DFT results

With r²SCAN+D3(BJ), we obtain for C14H4Te12 (P-1) (at 4.5 GPa) a volume per atom of 17.4 Å³ per atom.

Calculations on oxygen (R-3m) (at 1.5 GPa) with LC-ωPBE yield a calculated band-gap energy of 9.59 eV.

With r2SCAN meta-GGA, we obtain for MnFeCo6 (Pmmm) (remark: doubtful) a volume per atom of 11.3 Å³ per atom.

With HSEsol, we obtain for Cs2LuScTe4 (R-3m) a volume per atom of 35.8 Å³ per atom.

Calculations on La2TbAg (P4/mmm) with HSE06 hybrid DFT yield a calculated band-gap energy of 0.00 eV.

As measured, NiS2 (vaesite, Pa-3) has a bulk modulus of 109 GPa (isothermal, linear P-V fit to 4 GPa, static compression). Calculations on nickel disulfide (P-3m1) with DFT-LDA (remark: doubtful: it relaxed to a cell whose proportions differ from the given one's by over 8%) yield a bulk modulus B of 92 GPa.

With TM, we obtain for Sc4CuSeS2 (P2/m) a N(E) within ~0.2 eV of EF of 0.597 states/eV per atom.

With PET-OMat-S (machine-learned potential), we obtain for Li5PSe (P4/mmm) a G_Hill of 34.01 GPa, an E_VRH of 79.54 GPa, a single-crystal elastic constant C11 of 100.4 GPa, a single-crystal elastic constant C12 of -2.48 GPa, a single-crystal elastic constant C13 of 26.39 GPa and a single-crystal elastic constant C33 of 60.54 GPa.